{"compound": "gas-phase reaction MoH2Cp2 + C6H5OH → MoH(OC6H5)Cp2 + H2", "system": "second reactant: a molecular model of a phenolic hydroxyl; surface modeled: an oxidised carbon mask, or a resist", "method": "ωB97X-D3(BJ)", "ΔS‡ (298 K, 1 bar, singlet path, vs. separated reactants) [J/(mol K)]": -168.6, "ΔZPVE from the separated reactants to the singlet TS [kJ mol⁻¹]": -12.9}
{"compound": "gas-phase reaction Hf(CH3O)(MeCp)2(CH3) + Si(OH)(NH2)3 → Hf(OSi(NH2)3)(MeCp)2(CH3) + CH3OH", "system": "second reactant: a molecular model of a silanol on nitride; surface modeled: silicon nitride", "method": "ωB97X-D3(BJ)", "ΔS‡ (298 K, 1 bar, singlet path, vs. separated reactants) [J/(mol K)]": -212.7, "ΔZPVE from the separated reactants to the singlet TS [kJ mol⁻¹]": -1.5}
{"compound": "the gas-phase ligand exchange TaF5 + SiH2Cl2 → TaHF4 + SiHCl2F", "method": "ωB97X-D3(BJ)", "ΔS‡ (298 K, 1 bar, singlet path, vs. separated reactants) [J/(mol K)]": -170.3, "ΔZPVE from the separated reactants to the singlet TS [kJ mol⁻¹]": 6.1}
{"compound": "the gas-phase ligand exchange Ru(acac)2(CO)2 + SiH2Cl2 → Ru(acac)Cl(CO)2 + SiH2ClOC(CH3)(CHC(CH3)(O))", "system": "acac: acetylacetonate", "method": "ωB97X-D3(BJ) (ωB97X-V for some structures)", "ΔS‡ (298 K, 1 bar, singlet path, vs. separated reactants) [J/(mol K)]": -189.9, "ΔZPVE from the separated reactants to the singlet TS [kJ mol⁻¹]": 0.6}
{"compound": "MoO2I2 + CO → MoOI2 + CO2 (O transfer, gas phase)", "method": "ωB97X-D3(BJ)", "ΔS‡ (298 K, 1 bar, singlet path, vs. separated reactants) [J/(mol K)]": -150.9, "ΔZPVE from the separated reactants to the singlet TS [kJ mol⁻¹]": 5.6}
{"compound": "homogeneous gas reaction in which AlH(CH3)2 and Si2H6 swap ligands to yield AlH2(CH3) and CH3SiH2SiH3", "method": "ωB97X-D3(BJ)", "ΔS‡ (298 K, 1 bar, singlet path, vs. separated reactants) [J/(mol K)]": -179.6, "ΔZPVE from the separated reactants to the singlet TS [kJ mol⁻¹]": 12.7}
{"compound": "gas-phase protolysis WH2Cp2 + N2H4 → WH2(NH2NH)Cp + CpH", "method": "ωB97X-D3(BJ)", "ΔS‡ (298 K, 1 bar, singlet path, vs. separated reactants) [J/(mol K)]": -164.6, "ΔZPVE from the separated reactants to the singlet TS [kJ mol⁻¹]": -9.8}
{"compound": "gas-phase reaction Hf(CH3O)3Cp + HOSiH2OSiH2OH → Hf(OSiH2OSiH2OH)(CH3O)2Cp + CH3OH", "system": "path: direct proton transfer from the second OH; second reactant: a molecular model of a pair of neighbouring silanols; surface modeled: silica", "method": "ωB97X-D3(BJ)", "ΔS‡ (298 K, 1 bar, singlet path, vs. separated reactants) [J/(mol K)]": -262.5, "ΔZPVE from the separated reactants to the singlet TS [kJ mol⁻¹]": 5.6}
{"compound": "gas-phase reaction MoOCl4 + cyclo[CH2SiH2CH2SiH2] → MoO(CH2SiH2CH2SiH2Cl)Cl3", "system": "second reactant: a molecular model of a carbosilane ring of two Si; surface modeled: a low-k organosilicate", "method": "ωB97X-D3(BJ) (ωB97X-V for some structures)", "ΔS‡ (298 K, 1 bar, singlet path, vs. separated reactants) [J/(mol K)]": -175.0, "ΔZPVE from the separated reactants to the singlet TS [kJ mol⁻¹]": 3.5}
{"compound": "gas-phase reaction WF6 + SiH3OSiOSiH3 → W(SiF(OSiH3)2)F5", "system": "second reactant: a molecular model of a twofold Si, which is a silylene; surface modeled: silica", "method": "ωB97X-D3(BJ)", "ΔS‡ (298 K, 1 bar, singlet path, vs. separated reactants) [J/(mol K)]": -177.6, "ΔZPVE from the separated reactants to the singlet TS [kJ mol⁻¹]": 5.6}
{"compound": "the gas-phase abstraction Ru(cymene)(tmm) + OH → Ru(cyclo[C(CH(CH3)2)CHCHC(CH2)CHCH])(tmm) + H2O", "system": "cymene: p-cymene, tmm: trimethylenemethane", "method": "ωB97X-D3(BJ)", "entropy change from separated reactants to the transition state on the doublet potential energy surface at 298 K and 1 bar [J/(mol K)]": -165.0, "ΔZPE‡ (doublet, relative to separated reactants) [kJ mol⁻¹]": 0.5}
{"compound": "gas-phase protolysis MoO2Cl2 + (CH3)3CNH2 → MoO2((CH3)3CNH)Cl + HCl", "method": "ωB97X-D3(BJ)", "ΔS‡ (298 K, 1 bar, singlet path, vs. separated reactants) [J/(mol K)]": -177.7, "ΔZPVE from the separated reactants to the singlet TS [kJ mol⁻¹]": -10.9}